O5Sc2V (I-4, #82), Sb incorporated on the vanadium sublattice (4-fold site), 1 in every 5 substituted by GGA-PBEsol -> D(E) averaged from about 0.4 eV below to about 0.4 eV above E_F 0.270 states/eV per atom, spin polarization around the Fermi energy 78.42 %
Mg6In8Ga (R-3), neutral In interstitial, 30-atom cell by rVV10 -> D(E) averaged from about 0.4 eV below to about 0.4 eV above E_F 0.407 states/eV per atom
Co2Si2Y (I4/mmm, #139), Fe incorporated on the Co sublattice, 25% Fe substitution by HSE -> D(E) averaged from about 0.4 eV below to about 0.4 eV above E_F 0.261 states/eV per atom
GeNi3Pd2Si3 (Amm2, #38), neutral Ni vacancy defect (site 2 of 2), supercell of 36 atoms by GGA-PBEsol -> D(E) averaged from about 0.4 eV below to about 0.4 eV above E_F 0.368 states/eV per atom
Zr5Pb3 (P63/mcm), Hf substituting for Zr (8-fold site), 5% Hf by r²SCAN -> D(E) averaged from about 0.4 eV below to about 0.4 eV above E_F 0.642 states/eV per atom
Pd4Sb3SnSr2 (P-4m2, #115) by r²SCAN -> D(E) averaged from about 0.4 eV below to about 0.4 eV above E_F 0.457 states/eV per atom
HfRhSn (P-62c, #190), neutral Sn vacancy defect, supercell of 36 atoms by GGA-PBEsol -> D(E) averaged from about 0.4 eV below to about 0.4 eV above E_F 0.452 states/eV per atom
Hf3Zr3CN5 (Pmm2), neutral N vacancy (site 4 of 5), 24-atom cell by AM05 -> D(E) averaged from about 0.4 eV below to about 0.4 eV above E_F 0.317 states/eV per atom
full-Heusler Co2GeMn, Li incorporated on the Mn sublattice, 1 in every 8 substituted by r²SCAN -> D(E) averaged from about 0.4 eV below to about 0.4 eV above E_F 0.441 states/eV per atom, spin polarization around the Fermi energy 41.10 %, cell spin magnetic moment 34.52 Bohr magnetons, maximum site-projected spin moment 3.202 Bohr magnetons
AuCIrY2 (P4/mmm, #123) by HISS -> D(E) averaged from about 0.4 eV below to about 0.4 eV above E_F 0.255 states/eV per atom, modulus of rigidity (Hill average) 68.81 GPa, Young's modulus (Voigt–Reuss–Hill average) 176.2 GPa, elastic modulus C11 224.5 GPa, elastic modulus C12 44.97 GPa, elastic modulus C13 62.75 GPa
BaGa6Ir (P4/mmm, #123), K incorporated on the Ba sublattice, 1 in every 4 substituted by HSE -> D(E) averaged from about 0.4 eV below to about 0.4 eV above E_F 0.327 states/eV per atom
CGeSi12 (R3m, #160), P incorporated on the Ge sublattice, 1 in every 4 substituted by HISS -> D(E) averaged from about 0.4 eV below to about 0.4 eV above E_F 0.096 states/eV per atom
Cu4PdSb (F-43m, #216), neutral Sb antisite on the Pd site, supercell of 24 atoms by r²SCAN -> D(E) averaged from about 0.4 eV below to about 0.4 eV above E_F 0.292 states/eV per atom
Fe3Pt2Ni5 (P4/mmm), Al substituting for Ni (site 2 of 3), 10% Al by GGA-PBEsol -> D(E) averaged from about 0.4 eV below to about 0.4 eV above E_F 1.041 states/eV per atom, spin polarization around the Fermi energy -38.66 %, cell spin magnetic moment 21.75 Bohr magnetons, maximum site-projected spin moment 2.737 Bohr magnetons
CrMoN5W3 (P3m1, #156), Sn incorporated on the Mo sublattice, 1 in every 4 substituted by r²SCAN -> D(E) averaged from about 0.4 eV below to about 0.4 eV above E_F 0.588 states/eV per atom
Ag8In3Sr3 (C2/m, #12), neutral In antisite on the Ag site (6-fold site), supercell of 28 atoms by HISS -> D(E) averaged from about 0.4 eV below to about 0.4 eV above E_F 0.372 states/eV per atom